First-principles data

formula & space group & case & theory & result & measured \\
\hline
SiSn & R-3m & - & PBEsol & mean density of states in a window of roughly ±0.2 eV centred on E_F 0.244 states/eV per atom; average v_F 4.735 10⁵ m/s; G_VRH 20.19 GPa; VRH-averaged elastic modulus E 53.83 GPa; elastic constant C11 70.32 GPa; elastic constant C12 38.25 GPa & - \\
2H-SiC & P63mc & +3% (10-10) biaxial strain & PBEsol & calculated band gap 1.9 eV & unstrained SiC (2H, P63mc): band gap 3.2 eV \\
TiAgAl intermetallic & I4mm & using the TiCuAl cell parameters & PBE & mean density of states in a window of roughly ±0.2 eV centred on E_F 0.539 states/eV per atom; average v_F 3.751 10⁵ m/s & - \\
rock-salt NaCl & Fm-3m & - & PBE & average electron effective mass 0.40 m_e & - \\